Computed values

formula, symmetry, theory, mean atomic volume [Å³/atom]
SbN2SeS, C2/m, SCAN+rVV10, 24
Hf2TiSe3Te3, P3m1, rev-vdW-DF2, 27
SrCaMgAs2, Cmc2_1, PET-OMat-S+D3(BJ) (machine-learned potential), 26
AlVO4, C2/m, DFT-HSE06, 11